DFT results

BeO [P42/mnm], -1% uniaxial strain along [110] by r2SCAN => energy relative to the unstrained structure 0.805 meV atom⁻¹, σ_uniaxial (tensile > 0) -3.623 GPa